1. trigonal ordered Ba0.5Ca0.5AgZn (P-3m1), (11-20)-oriented surface, film thickness 4.7 Å: GAM work function 3.09 eV
2. tetragonal Al2AgMn (P4/mmm), (110)-oriented surface, film thickness 9.8 Å: MS-B86bl work function 4.51 eV
3. tetragonal MoTi2Sb (P4/mmm), (110)-oriented surface, film thickness 7.2 Å: optB88-vdW work function 4.59 eV
4. monoclinic ZrCr2S4 (C2/m), (001)-oriented surface, film thickness 5.4 Å: DFT-LDA work function 4.94 eV
5. hexagonal FeTiP (P-62m), (10-10)-oriented surface, film thickness 5.1 Å: HSE06 hybrid DFT (remark: doubtful) work function 3.60 eV
6. cubic FeCrVSi (F-43m), (110)-oriented surface, film thickness 4.0 Å: r2SCAN meta-GGA (remark: doubtful) work function 4.49 eV
7. tetragonal VYGe (P4/nmm), (100)-oriented surface, film thickness 9.6 Å: DFT (PBEsol) work function 3.57 eV
8. Y2Co2Zn (Immm), (100) surface, 8.1 Å film: r2SCAN meta-GGA work function 3.35 eV
9. tetragonal InCuPd2 (I4/mmm), (100)-oriented surface, film thickness 6.1 Å: r2SCAN meta-GGA work function 4.41 eV
10. trigonal ordered Hf0.5Ti0.5As0.5P0.5 (P-3m1), (11-20)-oriented surface, film thickness 7.2 Å: DFT (PBEsol) work function 4.22 eV
11. tetragonal PdZr2H2 (I4/mmm), (100)-oriented surface, film thickness 9.5 Å: r2SCAN meta-GGA work function 3.73 eV
12. monoclinic Rh3Ir4Fe (C2/m), (010)-oriented surface, film thickness 4.0 Å: DFT (PBEsol) work function 4.84 eV
13. tetragonal NbSr2O4 (I4/mmm), (100)-oriented surface, film thickness 10.0 Å: DFT (PBEsol) work function 1.85 eV
14. tetragonal SnTa8 (I4/mmm), (100)-oriented surface, film thickness 9.8 Å: r2SCAN meta-GGA work function 3.98 eV
15. CaY4Rh5 (P4/mmm), (101) surface, 10.0 Å film: MS-B86bl work function 3.02 eV
16. tetragonal CsO2, (001)-oriented surface, film thickness 7.1 Å: rev-vdW-DF2 work function 4.19 eV